DFT results

- TiMo₃S₅Se₃ (Cm, no. 8), neutral sulfur-site vacancy (site 4 of 5), 24-atom cell: rVV10 electronic DOS in a window of about ±0.4 eV centered on the Fermi energy 0.416 states/eV per atom
- BaRh₂Zn₂ (I4/mmm, no. 139), (100) slab, 9.0 Å film: r2SCAN nearest-neighbor distance averaged over all atoms 2.587 Å, slab thickness between the outermost nuclei 7.423 Å, minimum interatomic distance 2.462 Å
- Mg₄PdAu₂ (R3̄m, no. 166), (0001) slab, 21.9 Å film: HSE06 (remark: doubtful: it includes the strain energy of another functional's geometry) surface energy 0.82 J/m²
- UB₁₂ (uranium dodecaboride) (Fm3̄m, no. 225), (001) slab, 7.4 Å film: r2SCAN nearest-neighbor distance averaged over all atoms 1.746 Å, slab thickness between the outermost nuclei 5.908 Å, minimum interatomic distance 1.624 Å
- ordered Mg₀.₂₅Cd₀.₅Zn₀.₂₅Se (P3m1, no. 156), (112̄0) slab, 6.3 Å film: HSE06 nearest-neighbor distance averaged over all atoms 2.517 Å, slab thickness between the outermost nuclei 4.683 Å, minimum interatomic distance 2.377 Å
- AuCu₂In₄, (100)-oriented film, about 11 Å thick (on the ordered crystal's own axes), with Cd for the outermost In: HSE06 calculated E_g 0.00 eV
- YRuIn₃ (Pm3̄m, no. 221): HSE06 electronic DOS in a window of about ±0.4 eV centered on the Fermi energy 0.336 states/eV per atom
- TiPdAu2 (Pmmn), (100) surface, 7.0 Å film: PBEsol electronic DOS in a window of about ±0.2 eV centered on the Fermi energy 0.834 states/eV per atom
- RuRhZnSn (F-43m), Al substituting for Zn, 1 in 8: r2SCAN lattice parameter a 6.195 Å, mean distance between the dopant and its 8 nearest neighbours 2.653 Å, ΔV_atom/V_atom -0.016 %
- TaW₄Mo₅ (P4/mmm, no. 123): r2SCAN lattice parameter a 3.172 Å, cell parameter along the c axis 15.85 Å, calculated density 14.53 g cm⁻³, nearest-neighbor distance averaged over all atoms 2.736 Å, minimum interatomic distance 2.724 Å
- Pt7Cu4 (P-1): PET-OMAD-S (machine-learned potential) lowest q = 0 optical phonon frequency ν_opt (minus sign if imaginary) 62.49 cm^-1
- Tl₂TiCl₂Br₄ (C2/m, no. 12), (001) slab, 11.7 Å film: r2SCAN+rVV10+SOC IP 6.92 eV